Relaxed structures from a DFT study of these cases:
- C on O's site with added F near the interface of amorphous SiO2 on amorphous InGaZnO4
- C on O's site near the interface of amorphous SiO2 on amorphous InGaZnO4

They can include metastable forms and reference structures, such as a clean host or a free molecule. Learned potentials proposed many of the starting structures, and made any amorphous part.

A periodic cell (CGa20In20O149Si35Zn20, charge +4), relaxed in r2SCAN:
245
Lattice="11 0 0 0 11 0 0 0 26.3236" pbc="T T T"
Si 9.337 10.074 0.143
O 4.728 10.23 0.106
O 7.645 9.912 0.264
O 6.74 1.853 0.365
Zn 8.869 2.123 0.475
O 1.575 7.435 0.466
O 9.793 0.527 0.553
O 4.657 3.678 0.555
Zn 0.422 5.793 0.571
Ga 6.284 0.122 0.71
O 2.15 2.45 0.732
In 5.369 5.745 0.847
O 2.061 10.337 0.794
O 9.503 6.027 0.963
O 6.485 7.498 1.156
O 10.04 9.004 1.178
In 8.501 7.617 1.68
Ga 0.988 8.716 1.794
Zn 3.023 3.82 1.93
O 9.125 3.218 2.083
In 1.867 0.94 2.161
O 1.102 4.695 2.164
O 6.042 10.814 2.497
Zn 4.631 9.379 2.599
O 4.296 5.374 2.652
Ga 10.756 3.556 2.801
O 2.812 8.445 2.788
O 0.175 7.418 3.009
Zn 7.886 2.348 3.191
O 6.057 2.808 3.204
O 0.751 10.189 3.156
O 3.485 10.948 3.32
O 0.519 1.992 3.378
O 3.203 2.589 3.505
O 8.182 8.546 3.537
Zn 3.735 6.979 3.701
Ga 5.523 4.468 3.751
O 6.991 5.592 3.789
Zn 0.937 5.846 3.831
Zn 7.429 10.284 3.794
In 5.015 1.206 4.006
Ga 2.289 9.773 4.111
O 8.571 0.837 4.176
O 5.176 8.251 4.25
O 10.433 4.451 4.473
In 10.039 8.166 4.521
Zn 6.875 7.398 4.647
In 10.646 0.579 4.655
O 2.493 6.145 4.982
In 8.432 4.82 5.086
Ga 2.54 2.17 5.171
O 6.232 10.924 5.284
O 1.702 0.555 5.48
O 4.837 4.614 5.479
O 8.653 6.878 5.595
O 7.282 3.196 5.702
O 2.708 9.021 5.707
O 10.437 9.77 5.666
Zn 5.087 9.357 5.933
O 4.237 1.841 5.954
O 0.259 6.998 6.025
In 7.838 1.195 6.276
O 1.848 3.54 6.339
Zn 10.806 3.553 6.293
Ga 3.197 4.941 6.275
O 10.006 1.781 6.37
Ga 1.97 7.507 6.471
Ga 5.719 3.564 6.776
O 6.249 8.001 6.936
Ga 9.84 6.54 7.051
O 9.367 4.746 7.184
In 2.08 10.457 7.292
O 3.194 6.414 7.479
Zn 10.022 9.843 7.501
O 8.19 10.507 7.541
O 4.323 10.162 7.61
Ga 4.549 1.004 7.683
O 6.181 1.899 7.68
O 3.978 3.89 7.874
O 6.45 4.965 7.925
Zn 5.267 6.657 7.954
Ga 7.434 8.898 7.988
O 1.598 8.537 8.122
O 9.127 7.885 8.212
O 2.758 1.266 8.304
Ga 2.333 3.051 8.348
Zn 10.267 1.585 8.378
O 0.306 10.918 8.403
O 8.494 2.375 8.703
Ga 8.003 4.181 8.658
O 0.505 3.206 8.775
O 0.236 6.223 9.013
In 2.295 7.037 9.431
Ga 6.839 1.642 9.518
O 4.562 7.641 9.589
O 5.069 0.812 9.693
Zn 4.768 4.122 9.741
O 6.969 9.162 9.748
Ga 10.83 4.523 9.841
Ga 9.626 6.961 9.766
In 4.864 9.712 9.809
O 9.028 5.156 9.908
Zn 0.85 9.769 10.025
O 3.029 3.165 10.217
O 6.553 3.443 10.2
O 2.757 10.176 10.48
O 3.558 5.628 10.616
In 3.023 1.191 10.701
O 10.324 10.711 10.83
O 7.548 0.85 11.059
In 8.424 9.871 11.108
O 1.502 8.11 11.153
O 9.511 7.866 11.279
Ga 4.53 7.026 11.416
O 0.641 5.027 11.451
O 9.682 2.785 11.552
Zn 2.48 4.317 11.675
Ga 10.555 1.173 11.923
O 6.982 6.197 11.854
O 4.789 8.831 11.97
O 1.334 1.729 12.105
In 7.6 2.72 12.077
C 7.379 5.189 12.174
O 3.793 0.502 12.527
In 0.216 7.088 12.489
In 2.751 9.393 12.654
Zn 10.655 3.979 12.768
O 5.608 2.629 12.913
O 7.612 9.505 13.003
O 4.495 6.403 13.137
O 9.881 0.181 13.441
Si 4.867 1.254 13.463
O 2.869 4.467 13.572
O 10.039 5.665 13.607
O 2.01 7.154 13.637
Ga 5.721 9.242 13.605
O 10.391 8.544 13.805
O 5.954 0.145 13.885
O 1.332 10.42 13.862
Zn 7.895 0.257 14.036
Si 3.138 6.071 13.972
Zn 8.507 8.152 14.03
O 8.213 2.188 14.087
In 1.788 1.638 14.194
O 10.869 2.757 14.222
Si 10.788 10.054 14.225
O 3.986 9.309 14.51
O 3.945 1.936 14.638
In 4.818 3.866 14.586
O 6.506 7.844 14.555
O 6.393 5.105 14.814
Si 9.465 2.641 15.054
Si 9.667 5.553 15.196
O 8.462 6.65 15.41
Si 6.774 6.518 15.459
O 9.07 4.118 15.573
O 3.563 5.855 15.556
O 10.324 10.169 15.774
O 10.94 5.866 16.106
Si 3.981 9.633 16.129
O 1.625 1.825 16.172
O 9.645 1.66 16.309
O 5.34 10.463 16.377
O 7.842 10.862 16.399
O 2.709 10.473 16.63
Si 9.441 0.121 16.742
O 4.374 3.815 16.824
O 6.346 6.772 16.978
O 4.157 8.292 16.989
Si 3.454 5.194 17.064
Si 6.449 0.209 17.237
O 6.137 1.814 17.201
Si 2.293 0.916 17.298
O 1.944 4.849 17.453
Si 0.474 5.55 17.603
Si 4.858 2.581 17.866
Si 5.136 7.368 17.884
O 3.632 1.563 17.979
O 4.186 6.073 18.188
O 0.622 7 18.284
O 9.79 10.806 18.261
O 10.475 4.588 18.425
O 1.244 0.718 18.5
O 6.51 10.665 18.749
O 5.81 8.132 19.139
Si 10.796 0.694 19.203
O 5.312 3.254 19.247
O 10.017 2.109 19.28
O 2.63 8.129 19.589
Si 10.289 3.628 19.728
Si 1.191 7.398 19.736
Si 5.907 9.619 19.846
O 4.376 9.971 20.242
O 3.124 4.016 20.379
O 0.194 8.42 20.486
O 0.007 0.04 20.648
O 0.652 3.548 20.569
Si 4.711 3.914 20.603
O 1.384 6.05 20.592
O 9.106 4.195 20.697
O 5.25 5.427 20.82
Si 3.343 8.884 20.842
Si 1.776 4.564 21.059
O 6.748 9.699 21.209
Si 0.587 9.725 21.381
O 2.192 9.694 21.634
O 4.072 7.726 21.739
O 5.041 3.014 21.897
Si 4.992 6.432 22.067
Si 8.843 3.984 22.281
O 7.584 3.02 22.521
O 6.457 6.943 22.477
O 6.116 0.818 22.748
O 1.907 4.594 22.66
Si 6.802 10.352 22.719
O 10.911 9.671 22.826
Si 6.139 2.411 22.918
O 8.892 8.009 22.888
O 10.211 3.45 22.957
O 8.389 10.582 23.021
O 8.525 5.389 23.103
O 4.329 5.537 23.276
Si 7.834 6.873 23.271
Si 9.453 9.443 23.429
O 6.125 9.416 23.833
Si 2.893 5.008 23.854
O 5.759 2.826 24.455
Si 10.594 3.406 24.534
O 2.298 6.312 24.629
O 0.741 2.301 24.809
O 2.962 3.673 24.801
O 7.556 6.927 24.885
O 2.838 9.046 25.03
O 9.666 9.45 25.022
O 2.993 0.876 25.153
O 9.127 3.118 25.226
O 10.907 4.873 25.196
Si 2.246 2.331 25.422
In 8.709 5.213 25.58
Si 2.735 7.515 25.615
In 6.11 8.432 25.583
Si 3.135 10.413 25.879
Si 5.947 3.16 26.025
O 4.29 7.19 26.063
O 6.868 4.507 26.259

A periodic cell (CGa20In20O149Si35Zn20), relaxed in r2SCAN:
245
Lattice="11 0 0 0 11 0 0 0 26.3236" pbc="T T T"
O 6.876 4.555 0.025
Si 9.312 10.083 0.096
O 4.736 10.304 0.093
O 7.618 9.968 0.156
O 9.743 0.562 0.417
O 6.709 1.905 0.397
O 1.548 7.489 0.513
Zn 8.843 2.166 0.623
O 4.626 3.776 0.568
Zn 0.461 5.794 0.564
Ga 6.288 0.167 0.718
O 2.167 2.509 0.714
O 2.085 10.425 0.816
In 5.404 5.813 0.947
O 9.558 6.054 0.97
O 6.625 7.498 1.176
O 10.002 9.058 1.179
In 8.634 7.58 1.89
Ga 0.949 8.739 1.89
Zn 3.027 3.882 1.974
In 1.954 1.02 2.196
O 9.077 3.297 2.159
O 1.113 4.761 2.168
O 6.115 10.789 2.486
O 4.338 5.413 2.71
Zn 4.687 9.369 2.675
Ga 10.736 3.64 2.831
O 2.769 8.457 2.812
O 6.034 2.863 3.15
O 0.019 7.491 3.082
O 0.77 10.233 3.163
O 0.462 2.02 3.252
O 3.579 10.934 3.304
O 3.164 2.533 3.431
Zn 7.904 2.563 3.476
O 8.203 8.547 3.661
Ga 5.614 4.526 3.797
Zn 3.709 7.006 3.765
Zn 7.524 10.321 3.808
O 7.071 5.655 3.906
Zn 0.884 5.933 3.883
In 5.115 1.201 4.006
Ga 2.319 9.844 4.123
O 8.611 0.891 4.176
O 5.186 8.231 4.249
O 10.442 4.57 4.466
In 10.696 0.633 4.613
In 10.029 8.213 4.774
Zn 6.91 7.43 4.855
O 2.474 6.14 4.977
Ga 2.63 2.188 5.18
O 6.306 10.89 5.262
O 1.78 0.549 5.382
In 8.483 4.965 5.366
O 7.397 3.183 5.532
O 4.846 4.565 5.47
O 2.669 9.027 5.688
O 8.694 6.967 5.846
O 10.212 9.964 5.757
O 4.316 1.827 5.896
Zn 5.151 9.357 5.919
O 0.292 7.125 6.125
O 10.203 1.901 6.25
O 1.938 3.563 6.244
In 8.033 1.224 6.308
Zn 10.957 3.694 6.269
Ga 3.231 4.952 6.299
Ga 2.026 7.53 6.539
Ga 5.744 3.503 6.75
O 6.31 7.975 6.883
O 9.564 4.793 7.261
In 2.164 10.506 7.254
O 3.293 6.445 7.417
O 6.271 1.829 7.5
Ga 10.08 6.659 7.481
O 4.343 10.083 7.533
Ga 4.689 0.898 7.687
O 6.652 4.939 7.666
Zn 10.041 9.925 7.688
O 8.063 10.65 7.807
O 4.086 3.921 7.92
Zn 5.387 6.569 7.984
Ga 7.555 8.817 7.952
O 2.928 1.259 8.227
O 9.297 8.183 8.245
O 1.769 8.628 8.213
Zn 10.544 1.709 8.261
O 0.449 0.009 8.373
O 8.68 2.232 8.396
Ga 2.541 3.009 8.529
Ga 8.044 4.017 8.598
O 0.495 6.172 8.713
O 0.71 3.26 8.789
Ga 7.153 1.236 9.268
In 2.355 7.014 9.452
O 5.321 0.547 9.552
Ga 10.882 4.708 9.62
O 4.582 7.443 9.574
O 6.753 3.096 9.74
O 6.96 8.886 9.695
O 9.043 5.037 9.826
In 4.899 9.482 9.809
Zn 5.017 3.948 9.925
Zn 1.11 9.769 9.999
O 3.277 3.06 10.306
O 3.23 5.666 10.745
O 10.435 10.411 10.742
O 3.034 10.205 10.761
O 7.85 0.648 10.918
In 8.545 9.548 10.869
In 3.539 1.175 11.093
O 5.988 5.322 11.074
O 1.483 8.135 11.149
O 0.497 5.024 11.341
O 9.742 2.612 11.388
Ga 8.419 5.84 11.416
Ga 4.658 6.6 11.495
Zn 2.32 4.189 11.591
O 9.223 7.442 11.571
Ga 10.599 0.999 11.708
In 7.607 2.734 11.72
O 1.333 1.683 11.919
O 5.45 2.045 12.017
C 6.964 4.849 12.116
O 4.763 8.432 12.088
In 0.245 6.969 12.393
Zn 10.642 3.822 12.625
O 7.551 9.394 12.714
In 2.719 9.033 12.785
O 9.909 0.085 13.266
Zn 7.889 0.248 13.309
O 3.554 0.931 13.268
O 4.38 5.778 13.251
Si 5.093 1.453 13.507
O 2.268 4.195 13.53
O 2.051 6.933 13.544
O 10.021 5.55 13.573
Zn 8.536 7.973 13.613
Ga 5.765 9.176 13.559
O 5.965 0.078 13.737
O 10.412 8.44 13.726
O 1.334 10.275 13.784
O 8.142 2.114 13.861
In 1.799 1.89 13.993
In 5.957 4.428 13.989
Si 2.932 5.634 14.008
Si 10.786 9.971 14.107
O 10.779 2.682 14.167
O 6.708 7.842 14.511
O 4.049 9.188 14.541
O 5.221 2.618 14.585
Si 9.328 2.544 14.897
Si 9.671 5.441 15.172
O 8.915 4.037 15.418
O 8.645 6.665 15.537
O 3.256 5.656 15.589
O 10.264 10.131 15.643
O 6.271 5.417 15.7
Si 6.997 6.814 15.754
O 2.099 2.018 15.958
O 0.003 5.545 16.076
Si 3.981 9.676 16.108
O 9.507 1.589 16.184
O 5.28 10.602 16.32
O 2.662 10.5 16.53
Si 9.381 0.042 16.639
O 7.802 10.698 16.572
Si 2.42 1.006 17.139
O 4.349 3.728 17.051
Si 3.52 5.098 17.08
O 4.143 8.435 17.12
O 6.617 7.494 17.165
Si 6.422 0.171 17.284
O 6.252 1.781 17.393
Si 0.515 5.452 17.608
O 2.028 4.886 17.714
Si 4.909 2.521 17.945
Si 5.182 7.504 17.934
O 3.733 1.412 18.02
O 4.399 6.096 18.022
O 9.892 10.785 18.142
O 1.207 0.997 18.205
O 0.5 6.961 18.22
O 10.496 4.528 18.472
O 6.325 10.559 18.784
Si 10.867 0.724 19.028
O 10 2.063 19.309
O 5.299 3.09 19.418
O 5.607 8.086 19.396
O 2.518 8.09 19.586
Si 1.065 7.369 19.669
Si 10.282 3.575 19.761
Si 5.749 9.619 19.952
O 0.247 0.023 20.424
O 3.085 4.048 20.445
O 0.061 8.393 20.424
O 4.223 9.966 20.393
O 1.243 6.032 20.553
O 0.615 3.516 20.665
Si 4.664 3.854 20.672
O 9.069 4.128 20.709
O 5.258 5.352 20.871
Si 3.233 8.786 20.874
Si 1.718 4.591 21.083
Si 0.513 9.699 21.288
O 6.628 9.784 21.291
O 3.965 7.618 21.745
O 2.062 9.5 21.727
O 4.917 3.005 22.026
Si 4.969 6.394 22.072
Si 8.779 3.953 22.289
O 6.421 6.969 22.448
O 7.503 3.004 22.529
O 1.867 4.735 22.683
O 10.712 9.827 22.661
Si 6.658 10.36 22.82
O 5.997 0.834 22.923
O 8.84 8.021 22.863
Si 6.061 2.433 23.007
O 10.123 3.414 23.007
O 8.477 5.388 23.05
Si 7.795 6.865 23.245
O 8.236 10.581 23.16
O 4.338 5.539 23.325
Si 9.364 9.464 23.418
Si 2.884 5.048 23.885
O 5.974 9.359 23.866
O 5.751 2.927 24.523
Si 10.548 3.421 24.576
O 2.344 6.334 24.731
O 0.715 2.331 24.819
O 2.942 3.678 24.763
O 7.534 6.913 24.856
O 9.697 9.413 24.992
O 2.975 0.907 25.124
O 2.834 9.078 25.078
O 10.894 4.912 25.168
O 9.113 3.16 25.33
Si 2.229 2.355 25.421
In 8.696 5.257 25.635
Si 2.748 7.566 25.705
In 6.157 8.452 25.656
Si 3.143 10.466 25.903
Si 5.934 3.228 26.1
O 4.298 7.268 26.189

A periodic cell (CGa20In20O149Si35Zn20, charge +4), relaxed in r2SCAN:
245
Lattice="11 0 0 0 11 0 0 0 26.3236" pbc="T T T"
Si 9.348 10.076 0.147
O 4.736 10.223 0.109
O 7.657 9.901 0.278
O 6.746 1.845 0.38
Zn 8.872 2.122 0.484
O 1.582 7.429 0.465
O 9.8 0.528 0.56
O 4.662 3.668 0.569
Zn 0.423 5.791 0.576
Ga 6.294 0.111 0.721
O 2.154 2.44 0.739
O 2.07 10.328 0.801
In 5.371 5.736 0.857
O 9.502 6.033 0.958
O 6.47 7.501 1.164
O 10.057 9.004 1.177
In 8.495 7.63 1.649
Ga 1.004 8.712 1.79
Zn 3.024 3.811 1.936
O 9.128 3.224 2.089
In 1.882 0.931 2.171
O 1.109 4.689 2.163
O 6.05 10.802 2.507
Zn 4.647 9.364 2.607
O 4.296 5.364 2.662
Ga 10.767 3.548 2.799
O 2.832 8.435 2.788
O 0.198 7.408 2.999
Zn 7.89 2.343 3.188
O 6.061 2.792 3.219
O 0.761 10.172 3.167
O 3.494 10.938 3.329
O 0.519 1.979 3.369
O 3.205 2.579 3.512
O 8.19 8.55 3.51
Zn 3.741 6.97 3.714
Ga 5.522 4.452 3.759
O 6.995 5.569 3.765
Zn 0.948 5.839 3.834
Zn 7.447 10.287 3.805
In 5.025 1.189 4.023
Ga 2.302 9.756 4.114
O 8.577 0.846 4.185
O 5.186 8.24 4.266
O 10.45 4.444 4.473
In 10.052 8.18 4.487
Zn 6.887 7.385 4.596
In 10.653 0.582 4.663
O 2.498 6.136 4.991
In 8.444 4.805 5.057
Ga 2.548 2.16 5.182
O 6.252 10.914 5.3
O 1.7 0.55 5.49
O 4.857 4.613 5.494
O 8.649 6.874 5.548
O 7.297 3.201 5.723
O 2.708 9.012 5.714
O 10.377 9.778 5.658
O 4.24 1.823 5.959
O 0.258 7.015 6.012
Zn 5.113 9.345 5.952
In 7.854 1.195 6.293
O 1.867 3.538 6.345
Zn 10.825 3.559 6.301
Ga 3.212 4.939 6.282
O 10.02 1.788 6.375
Ga 1.97 7.501 6.485
Ga 5.744 3.58 6.803
Ga 9.815 6.56 7.002
O 6.26 7.998 6.976
O 9.38 4.762 7.17
In 2.092 10.454 7.301
O 3.203 6.409 7.484
Zn 10.03 9.828 7.507
O 4.331 10.16 7.614
O 8.195 10.518 7.586
Ga 4.557 1.002 7.69
O 6.187 1.902 7.689
O 4.005 3.889 7.889
O 6.471 4.955 7.975
Zn 5.254 6.668 7.976
Ga 7.445 8.902 8.014
O 1.602 8.538 8.126
O 9.158 7.894 8.194
O 2.767 1.263 8.309
Zn 10.286 1.578 8.382
Ga 2.363 3.049 8.355
O 0.31 10.91 8.407
O 8.506 2.361 8.692
Ga 8.058 4.173 8.653
O 0.535 3.196 8.773
O 0.298 6.231 9.043
Ga 6.85 1.639 9.515
In 2.323 7.057 9.452
O 4.514 7.662 9.6
O 5.071 0.815 9.699
Ga 9.64 6.933 9.739
Zn 4.802 4.114 9.774
Ga 10.918 4.532 9.842
O 6.964 9.162 9.778
In 4.844 9.72 9.824
O 9.12 5.098 9.901
Zn 0.851 9.769 10.038
O 3.046 3.165 10.23
O 6.589 3.429 10.255
C 7.271 6.76 10.444
O 2.749 10.186 10.485
O 3.593 5.617 10.634
In 3.015 1.196 10.716
O 10.337 10.717 10.851
O 7.543 0.82 11.047
In 8.443 9.879 11.134
O 1.516 8.113 11.19
O 9.532 7.857 11.256
O 6.654 6.493 11.371
O 0.668 5.006 11.482
Ga 4.527 7.012 11.465
O 9.642 2.765 11.6
Zn 2.512 4.318 11.699
Ga 10.548 1.171 11.961
O 4.773 8.831 11.985
O 1.325 1.734 12.118
In 7.572 2.661 12.085
O 3.777 0.501 12.544
In 0.213 7.071 12.502
In 2.741 9.391 12.67
Zn 10.635 3.976 12.775
O 5.598 2.618 12.921
O 7.606 9.484 13.009
O 4.453 6.418 13.192
O 9.858 0.165 13.459
Si 4.859 1.244 13.481
O 2.863 4.45 13.604
O 10.03 5.655 13.617
Ga 5.71 9.225 13.616
O 1.964 7.129 13.691
O 10.374 8.536 13.804
O 5.947 0.131 13.887
O 1.316 10.419 13.87
Si 3.104 6.061 14.017
Zn 8.495 8.123 14.039
Zn 7.883 0.23 14.085
O 8.19 2.173 14.106
In 1.786 1.643 14.207
O 10.852 2.736 14.224
Si 10.777 10.04 14.237
O 3.974 9.3 14.524
In 4.813 3.868 14.595
O 6.501 7.825 14.558
O 3.947 1.931 14.658
O 6.391 5.08 14.837
Si 9.452 2.628 15.062
Si 9.66 5.54 15.205
O 8.456 6.636 15.428
Si 6.767 6.498 15.464
O 9.066 4.104 15.584
O 3.535 5.843 15.596
O 10.32 10.151 15.789
O 10.936 5.846 16.116
Si 3.971 9.622 16.142
O 1.623 1.823 16.185
O 9.637 1.645 16.316
O 5.332 10.451 16.383
O 7.836 10.849 16.399
O 2.7 10.465 16.64
Si 9.436 0.107 16.751
O 4.362 3.801 16.846
O 6.334 6.763 16.981
O 4.148 8.284 17.007
Si 3.441 5.176 17.096
Si 6.441 0.196 17.243
O 6.132 1.8 17.212
Si 2.287 0.908 17.309
O 1.932 4.83 17.491
Si 0.462 5.536 17.616
Si 4.852 2.566 17.88
Si 5.13 7.354 17.894
O 3.627 1.546 17.996
O 4.181 6.061 18.21
O 0.611 6.988 18.295
O 9.777 10.797 18.273
O 10.456 4.58 18.436
O 1.232 0.71 18.507
O 6.511 10.647 18.753
O 5.808 8.116 19.149
Si 10.787 0.685 19.213
O 10.006 2.099 19.294
O 5.312 3.233 19.262
O 2.624 8.119 19.594
Si 10.28 3.619 19.739
Si 1.186 7.387 19.744
Si 5.905 9.604 19.85
O 4.375 9.959 20.245
O 3.123 4.004 20.388
O 0.19 8.41 20.494
O 0.647 3.54 20.573
Si 4.71 3.901 20.614
O 1.384 6.041 20.602
O 0.002 0.029 20.656
O 9.1 4.188 20.71
O 5.253 5.413 20.829
Si 3.341 8.873 20.845
Si 1.773 4.553 21.065
O 6.747 9.688 21.214
Si 0.587 9.715 21.387
O 2.192 9.685 21.638
O 4.072 7.715 21.741
O 5.037 3.005 21.912
Si 4.991 6.421 22.071
Si 8.84 3.976 22.295
O 7.582 3.013 22.537
O 6.455 6.934 22.486
O 1.905 4.578 22.667
Si 6.804 10.344 22.721
O 6.117 0.809 22.754
O 10.914 9.661 22.833
Si 6.137 2.401 22.93
O 8.891 8.001 22.899
O 10.211 3.443 22.966
O 8.391 10.575 23.021
O 8.523 5.382 23.12
O 4.328 5.527 23.28
Si 7.831 6.867 23.282
Si 9.454 9.437 23.433
O 6.129 9.409 23.837
Si 2.891 4.999 23.857
O 5.759 2.811 24.469
Si 10.597 3.397 24.541
O 2.295 6.308 24.625
O 0.745 2.292 24.815
O 2.963 3.668 24.811
O 7.553 6.923 24.897
O 2.848 9.039 25.033
O 9.669 9.452 25.025
O 2.998 0.869 25.159
O 9.13 3.109 25.232
O 10.911 4.864 25.204
Si 2.25 2.323 25.429
In 8.71 5.203 25.582
Si 2.738 7.506 25.612
In 6.098 8.424 25.584
Si 3.142 10.405 25.884
Si 5.95 3.15 26.037
O 4.291 7.173 26.058
O 6.87 4.499 26.266

A periodic cell (CGa20In20O149Si35Zn20, charge +2), relaxed in r2SCAN:
245
Lattice="11 0 0 0 11 0 0 0 26.3236" pbc="T T T"
Si 9.316 10.05 0.148
O 4.752 10.252 0.096
O 7.625 9.926 0.243
O 6.724 1.86 0.368
O 9.769 0.516 0.504
O 1.559 7.455 0.512
Zn 8.84 2.118 0.565
O 4.653 3.708 0.556
Zn 0.446 5.777 0.575
Ga 6.286 0.134 0.738
O 2.172 2.466 0.734
O 2.11 10.382 0.81
In 5.395 5.76 0.881
O 9.533 5.996 0.995
O 6.584 7.46 1.177
O 10.011 9.001 1.209
In 8.582 7.553 1.848
Zn 3.036 3.835 1.949
Ga 0.949 8.699 1.884
In 1.933 0.963 2.19
O 9.09 3.178 2.17
O 1.1 4.695 2.171
O 6.071 10.78 2.515
O 4.317 5.381 2.67
Zn 4.632 9.351 2.667
Ga 10.736 3.565 2.826
O 2.752 8.427 2.841
O 0.058 7.428 3.089
O 0.784 10.235 3.122
O 6.051 2.817 3.167
O 0.529 2.006 3.379
Zn 7.899 2.418 3.436
O 3.533 10.908 3.352
O 3.202 2.528 3.467
Zn 3.708 6.969 3.746
O 8.191 8.495 3.671
Ga 5.574 4.485 3.754
Zn 0.89 5.846 3.845
Zn 7.441 10.244 3.837
O 7.034 5.608 3.889
In 5.064 1.189 4.002
O 8.592 0.778 4.226
Ga 2.272 9.8 4.162
O 5.176 8.212 4.252
O 10.421 4.467 4.48
In 10.671 0.549 4.604
Zn 6.871 7.385 4.845
In 9.995 8.053 4.757
O 2.444 6.117 4.986
Ga 2.596 2.154 5.173
In 8.443 4.893 5.276
O 6.233 10.899 5.304
O 4.803 4.554 5.437
O 1.78 0.523 5.45
O 7.332 3.105 5.594
O 10.694 9.735 5.634
O 2.741 8.976 5.714
O 8.635 6.901 5.874
Zn 5.085 9.326 5.941
O 4.3 1.847 5.954
Zn 10.851 3.479 6.239
O 0.229 6.981 6.178
O 1.876 3.495 6.321
Ga 3.194 4.933 6.281
In 7.882 1.136 6.353
O 10.075 1.678 6.382
Ga 1.965 7.486 6.514
Ga 5.702 3.472 6.697
O 6.226 7.942 6.903
O 9.456 4.604 7.164
In 2.161 10.425 7.282
O 3.277 6.423 7.434
Zn 10.121 10.044 7.392
O 8.264 10.251 7.36
Ga 10.06 6.398 7.502
O 4.354 10.118 7.621
Ga 4.622 0.946 7.71
O 6.213 1.863 7.666
O 6.565 4.908 7.68
O 3.994 3.892 7.866
Zn 5.293 6.568 7.939
Ga 7.538 8.67 7.963
O 1.676 8.527 8.161
O 2.85 1.237 8.306
Zn 10.362 1.589 8.436
Ga 2.38 3.014 8.363
O 0.425 10.925 8.393
Ga 8.023 4.022 8.524
O 8.497 2.174 8.614
O 8.881 7.469 8.581
O 0.525 5.952 8.698
O 0.585 3.089 8.835
In 2.308 6.949 9.433
Ga 6.854 1.618 9.619
O 4.657 7.522 9.616
O 5.165 0.715 9.713
Zn 4.757 4.113 9.749
O 9.124 4.948 9.717
O 6.997 9.205 9.674
Ga 10.911 4.537 9.768
In 4.865 9.591 9.823
O 6.575 3.462 9.976
Zn 0.901 9.712 9.975
O 3.085 3.125 10.232
Ga 8.45 6.636 10.271
O 2.821 10.132 10.527
O 3.524 5.587 10.619
In 3.076 1.149 10.728
O 10.368 10.75 10.73
In 8.466 9.96 10.963
O 1.437 8.107 11.076
O 7.692 1.041 11.198
O 0.626 5.175 11.341
O 9.903 2.9 11.47
C 7.278 5.466 11.49
Ga 4.617 6.839 11.515
O 9.231 7.784 11.477
Zn 2.406 4.304 11.626
Ga 10.612 1.235 11.849
O 6.121 5.685 11.841
In 7.823 3.248 11.957
O 1.406 1.74 12.073
O 4.722 8.653 12.06
In 0.14 7.12 12.376
O 3.921 0.564 12.523
In 2.715 9.297 12.699
O 5.726 2.771 12.755
Zn 10.907 4.053 12.819
O 7.487 9.67 12.781
O 4.177 5.962 13.239
O 9.875 0.246 13.306
Zn 7.842 0.557 13.403
Si 4.951 1.447 13.396
O 2.093 4.499 13.541
Zn 8.479 8.135 13.507
O 10.108 5.699 13.613
O 1.934 7.273 13.621
Ga 5.738 9.387 13.588
O 10.359 8.625 13.696
O 1.323 10.472 13.801
O 8.245 2.388 13.93
O 5.976 0.327 13.973
Si 2.738 5.938 14.024
Si 10.759 10.125 14.134
In 1.834 1.782 14.166
O 10.874 2.731 14.21
In 4.989 4.171 14.273
O 6.613 7.851 14.299
O 3.978 2.299 14.434
O 4.03 9.382 14.514
Si 9.446 2.704 14.997
O 6.495 5.227 14.993
Si 9.718 5.626 15.195
Si 6.911 6.7 15.427
O 8.573 6.771 15.419
O 9.127 4.183 15.568
O 3.274 5.731 15.561
O 10.321 10.263 15.682
O 0.022 5.845 16.119
Si 3.961 9.692 16.129
O 9.518 1.694 16.244
O 1.718 1.945 16.155
O 5.328 10.462 16.459
O 2.688 10.557 16.581
O 7.834 10.786 16.553
Si 9.411 0.144 16.683
O 4.386 3.818 16.836
O 6.381 7.146 16.873
O 4.016 8.332 16.983
Si 3.436 5.138 17.076
O 6.183 1.83 17.223
Si 6.458 0.221 17.292
Si 2.333 1.001 17.278
O 1.96 4.841 17.645
Si 0.486 5.545 17.639
Si 4.897 2.612 17.846
Si 5.103 7.466 17.813
O 3.69 1.567 17.982
O 4.276 6.09 18.074
O 9.893 10.837 18.18
O 0.589 7.01 18.309
O 1.296 0.837 18.498
O 10.451 4.611 18.46
O 6.441 10.74 18.838
O 5.709 8.193 19.133
Si 10.837 0.722 19.157
O 10.022 2.116 19.289
O 5.319 3.263 19.261
O 2.603 8.147 19.616
Si 10.278 3.632 19.746
Si 1.168 7.405 19.752
Si 5.845 9.655 19.878
O 4.325 10.005 20.323
O 3.112 3.991 20.427
O 0.161 8.408 20.517
O 0.038 0.037 20.596
O 0.629 3.569 20.612
Si 4.705 3.905 20.61
O 1.391 6.06 20.606
O 9.086 4.169 20.724
O 5.216 5.428 20.83
Si 3.311 8.884 20.881
Si 1.769 4.575 21.084
O 6.698 9.683 21.244
Si 0.556 9.731 21.382
O 2.15 9.666 21.688
O 4.051 7.722 21.763
O 5.05 3.011 21.908
Si 4.979 6.432 22.077
Si 8.832 3.953 22.307
O 6.455 6.928 22.464
O 7.586 2.974 22.554
O 1.893 4.646 22.689
O 6.073 0.798 22.8
O 10.85 9.722 22.814
Si 6.749 10.325 22.755
Si 6.125 2.395 22.943
O 8.885 7.989 22.883
O 10.191 3.421 22.999
O 8.509 5.366 23.109
O 8.333 10.556 23.073
O 4.33 5.547 23.3
Si 7.824 6.853 23.27
Si 9.419 9.427 23.445
Si 2.893 5.025 23.883
O 6.078 9.369 23.853
O 5.748 2.844 24.468
Si 10.588 3.4 24.574
O 2.328 6.316 24.704
O 0.748 2.304 24.829
O 2.966 3.673 24.796
O 7.552 6.91 24.88
O 9.652 9.392 25.036
O 3.011 0.889 25.14
O 2.843 9.053 25.062
O 10.915 4.885 25.192
O 9.144 3.123 25.306
Si 2.258 2.334 25.431
In 8.712 5.224 25.613
In 6.16 8.438 25.64
Si 2.745 7.538 25.683
Si 3.159 10.433 25.892
Si 5.943 3.171 26.041
O 4.298 7.232 26.152
O 6.873 4.51 26.272
